| crystal | system | functional | remark | result |
|---|---|---|---|---|
| interstitial C near the interface of SiO2 on Si(001) (model 2) | 1.3 Å into the Si from interface 1, bonded to 3 Si at charge +1, bonded to 3 Si at charge -2 | TASK | one site in one model; its rebonding leaves an atom further out short of a bond; the same calculation in HSE06 missed its lab check | disproportionation energy U_eff for 2 D^q → D^(q+1) + D^(q−1), q = -1 0.16 eV |
| interstitial O defect in the near-interface region of a SiO2/4H-SiC(1-100) stack | 0.1 Å into the amorphous SiO2 from interface 2, bonded to 1 C + 2 Si at charge +2, bonded to 2 Si at charge -2 | TASK | one site in one model; its rebonding leaves an atom further out short of a bond; its depth differs with its charge; the same calculation in HSE06 missed its lab check | disproportionation energy U_eff for 2 D^q → D^(q+1) + D^(q−1), q = 0 1.78 eV; disproportionation energy U_eff for 2 D^q → D^(q+1) + D^(q−1), q = -1 -1.42 eV |
| interstitial hydrogen near the interface of a HfO2 layer on Ga-terminated GaAs(001) | 0.1 Å into the GaAs from interface 2, the lower cation-terminated (001) face of GaAs against HfO2, bonded to 1 O at charge +1, bonded to 1 Ga + 1 Hf at charge -1 | DFT (r2SCAN) | one site in one model; the H stays a proton, with its electrons on the stack's own atoms; the same calculation in HSE06 missed its lab check | disproportionation energy U_eff for 2 D^q → D^(q+1) + D^(q−1), q = 0 -0.32 eV |
| O interstitial defect in the vicinity of the monoclinic ZrO2(001)/a-SiO2 interface | 3.6 Å into the monoclinic ZrO2 from interface 1, bonded to 1 O + 3 Zr at charge +2, bonded to 3 Zr at charge -2 | HISS | one site in one model; the defect moves or rebonds away from this site; its depth differs with its charge; the same calculation in HSE06 missed its lab check | disproportionation energy U_eff for 2 D^q → D^(q+1) + D^(q−1), q = +1 -1.10 eV; disproportionation energy U_eff for 2 D^q → D^(q+1) + D^(q−1), q = 0 1.91 eV |